Simulation summary

| Formula | Symmetry | System | observed | Functional | Remark | Result |
|---|---|---|---|---|---|---|
| L12 Ni3Mn | Pm-3m | +1% biaxial strain in the (111) plane, other dimensions held | unstrained Ni3Mn (Pm-3m): ordered moment 3.15 μB (for Mn, atomically ordered alloy, approximate value) | DFT (PBEsol) | - | density of states within about 0.2 eV of the Fermi level 1.109 states/eV per atom; spin polarisation near the Fermi level 7.67 %; largest spin moment on one atom 3.111 μB; energy relative to the unstrained cell 3.153 meV/atom; mean in-plane stress, positive in tension 4.774 GPa |
| Ti₂SiGe | #12 | - | - | r2SCAN meta-GGA | - | density of states within about 0.2 eV of the Fermi level 0.496 states/eV per atom |
| RhSi | #14 | - | - | DFT (PBE) | - | density of states within about 0.2 eV of the Fermi level 0.099 states/eV per atom |
| In₅AsSb₄ | #160 | - | - | WC | doubtful | density of states within about 0.2 eV of the Fermi level 0.033 states/eV per atom |
| LiLaBi2 | P4/nmm | +1.5% uniaxial strain along [110], other dimensions held | - | DFT (PBE) | doubtful | density of states within about 0.2 eV of the Fermi level 0.337 states/eV per atom |
| hcp Re | P63/mmc | at 10 GPa | - | DFT-LDA | - | density of states within about 0.2 eV of the Fermi level 0.812 states/eV per atom; mean Fermi velocity 5.940 10⁵ m/s |
| Zr₂NiZnGe₂ | #71 | -2.4% biaxial strain in the (010) plane | - | r2SCAN meta-GGA | - | density of states within about 0.2 eV of the Fermi level 0.419 states/eV per atom |
| Fe₂Co₃PdNi₂ | #25 | - | - | DFT (PBE) | - | density of states within about 0.2 eV of the Fermi level 0.780 states/eV per atom; spin polarisation near the Fermi level -59.05 %; largest spin moment on one atom 2.839 μB |